According to ωB97X-D3(BJ), gaseous CoFCl(tmeda) (name: chlorofluoro(tetramethylethylenediamine)cobalt) has a net Hirshfeld charge on the Co atom of 0.30 e, a net Hirshfeld charge on the F atom of -0.39 e, a net Hirshfeld charge on the Cl atom of -0.38 e, a Hirshfeld charge on the tetramethylethylenediamine ligand of 0.48 e, a Hirshfeld atomic spin population of cobalt of 2.67 and a Hirshfeld atomic spin population of fluorine of 0.10.

At the ωB97X-D3(BJ) level, gaseous Co(NH2)(iPr-amd) (name: amido(N,N'-diisopropylacetamidinato)cobalt) shows a net Hirshfeld charge on the Co atom of 0.37 e, a Hirshfeld partial charge on the amido ligand of -0.24 e, a Hirshfeld charge on the N,N'-di-iso-propylacetamidinate of -0.13 e, a Hirshfeld atomic spin population of cobalt of 2.65, a Hirshfeld spin population ρ_s(amido) of 0.18 and a Hirshfeld spin population on the N,N'-diisopropylacetamidinato ligand of 0.17.

At the ωB97X-D3(BJ) level, gaseous Co(CF3)(CO)4 (name: tetracarbonyl(trifluoromethyl)cobalt) shows a net Hirshfeld charge on the Co atom of -0.05 e, a Hirshfeld charge on the CF₃ group of -0.19 e, a Hirshfeld q_min(CO ligand) of 0.05 e and a most positive Hirshfeld charge on a single CO ligand of 0.08 e.

According to ωB97X-D3(BJ), gaseous Co(SiH3)(CO)3⁻ (doublet, rearranged, anion of: tricarbonyl(silyl)cobalt) has a net Hirshfeld charge on the Co atom of -0.17 e and a Hirshfeld atomic spin population of cobalt of 0.75.